compound	space group	case	theory	remark	result	experiment
ordered LiCl0.75Br0.25	Pm-3m	point defect Hg_Li (next to 6 Cl), substitution level 1/16	SCAN	-	total spin magnetic moment of the cell 1 μ_B; largest on-site spin moment 0.446 μ_B	-
Zr4FeCo	I422	point defect V_Fe^{0}, 24-atom supercell	HSE06 hybrid DFT	-	density of states within about 0.4 eV of the Fermi energy 0.752 states/eV per atom	-
K2NaCoN6O12	Fm-3	point defect V_O^{0}, relative to the pure elements, supercell of 44 atoms	optB88-vdW	doubtful: it includes the strain energy of another functional's geometry	energy of formation 2.09 eV	-
HfSb2	Pnnm	(010) surface, 18.7 Å film	r2SCAN meta-GGA	-	mean NN distance 2.933 Å; separation of the film's two opposite outermost atomic planes 18.07 Å; minimum distance between any two atoms 2.887 Å	-
SnSeS	-	2D slab	r2SCAN meta-GGA	-	lattice constant a 3.753 Å; mean NN distance 2.625 Å; geometric thickness (center to center of the outermost atoms) 3.214 Å; average bond length from S to its 3 closest atoms 2.595 Å; average bond length from Se to its 3 closest atoms 2.697 Å	-
AgZn2BO4	I-42m	(100) surface plane, 4.7 Å slab	HSE06 hybrid DFT	-	ionization potential 7.17 eV	-
NiAs-type PtSn	P63/mmc	point defect Lu_Pt, substitution level 1/16	HISS	-	density of states within about 0.4 eV of the Fermi energy 0.321 states/eV per atom	-
PtCuAl4	C2/m	-	HSEsol	-	density of states within about 0.4 eV of the Fermi energy 0.289 states/eV per atom	-
Cs2IrFCl5	I4mm	(100) surface plane, 10.7 Å slab	GGA-PBEsol	-	surface energy γ 0.11 J/m2	-
orthorhombic AgCNS	Pnnm	point defect W_Ag, substitution level 1/8	AM05	doubtful: it includes the strain energy of another functional's geometry	substitution energy E_sub 3.46 eV	-
Co2PtCu4Al3	P3m1	point defect Ni_Cu (site 4 of 4), substitution level 1/12	GGA-PBEsol	-	substitution energy E_sub -0.19 eV	-
As2Sb2TeSe2	Pm	-	rVV10	-	volume 28.1 Å³/atom	-
VTaCSi	P-3m1	-	r2SCAN meta-GGA	-	density of states within about 0.4 eV of the Fermi energy 0.404 states/eV per atom	-
WMo4S4Se6	Cm	2D slab, thickness of 2 layers	HSE06+D3(BJ)	doubtful	ionization potential 5.85 eV	-
HfZr3Sn2N2	P3m1	point defect Zr_Hf^{0}, relative to the pure elements, supercell of 32 atoms	r2SCAN meta-GGA	-	energy of formation -0.26 eV	-
Sc2CuS	Cmcm	(110) surface plane, 10.5 Å slab	GGA-PBEsol	-	vacuum work function 3.05 eV	-
Ti2Ag5	I4/mmm	(110) surface plane, 10.2 Å slab	BEEF-vdW	-	density of states within about 0.2 eV of the Fermi energy 0.728 states/eV per atom	-
Cu5Si (pentacopper silicide)	P-62m	point defect V_Si^{0}, in the silicon-rich limit, using a cell of 36 atoms	PET-MAD-S 1.6 (machine-learned potential)	-	energy of formation 1.79 eV	-
Ag2InGaTe4	I-42m	(100) surface plane, 12.5 Å slab	HSE06 hybrid DFT	-	surface energy γ 0.45 J/m2	-
wolframite-type scandium tantalate	P2/c	point defect Se_Ta, substitution level 1/4	DD-r²SCANH	-	calculated width of the largest electronic gap close to EF 2.449 eV; calculated energy gap between occupied and unoccupied states 2.101 eV; total spin magnetic moment of the cell 1 μ_B; largest on-site spin moment 0.165 μ_B	-
Mg3SSe2	Immm	(100) surface plane, 5.7 Å slab	r2SCAN meta-GGA	-	E_vac − E_CBM 3.90 eV	-
Ga2Al5P5As2	Cm	point defect As_Al^{0} (site 2 of 5), relative to the pure elements, supercell of 28 atoms	DFT-LDA	doubtful: it includes the strain energy of another functional's geometry	energy of formation 2.70 eV	-
La4PbGeI4	C2/m	-	r²SCAN+D3(BJ)	-	hole effective mass (harmonic mean over directions) 0.500 m₀; La2PbI2–La2GeI2 mixing energy (R-3m endmembers as reference) 7.638 meV/atom	-
Ba2Pt3CuGe4	P-4m2	neutral Ge-on-Pt antisite (5-fold site), 30-atom cell, from the pure elements	r²SCAN+SOC	doubtful: it includes the strain energy of another functional's geometry	energy of formation 0.91 eV	-
ZrRuP (zirconium ruthenium phosphide)	P31m	point defect V_Zr^{0}, 27-atom supercell	rev-vdW-DF2	-	density of states within about 0.4 eV of the Fermi energy 0.487 states/eV per atom	-
Ba2Ti3Se8	C2/m	-	MACE-MPA-0 (machine-learned potential)	-	compression modulus 35 GPa	-
Ti2CoGa	P4/mmm	(110) surface, 9.8 Å film	AM05	-	vacuum work function 3.73 eV	-
Mo4S2Se5Te	P3m1	point defect S_Se^{0} (site 2 of 5), relative to the pure elements, supercell of 36 atoms	r²SCAN+rVV10	-	energy of formation -0.46 eV	-
KZrTe2	-	thin (11-20)-oriented layer, thickness ≈ 8 Å, indices referred to the ordered cell, Na substituted for the outermost K	HSEsol	-	density of states within about 0.2 eV of the Fermi energy 0.419 states/eV per atom	-
CsKPdH2	I4mm	-	WC	-	calculated band gap Eg 1.09 eV	-
RuRhAlSi	F-43m	neutral Al-on-Si antisite, 32-atom cell	vdW-DF-cx	-	density of states within about 0.4 eV of the Fermi energy 0.279 states/eV per atom	-
15R-silicon carbide	-	point defect Mo_Si (site 5 of 5), 2.86% Mo doping	HSE06 hybrid DFT	-	calculated width of the largest electronic gap close to EF 1.765 eV; calculated energy gap between occupied and unoccupied states 1.765 eV; total spin magnetic moment of the cell 2 μ_B; largest on-site spin moment 1.159 μ_B	undoped SiC (15R, R3m): band gap 3.0 eV (indirect)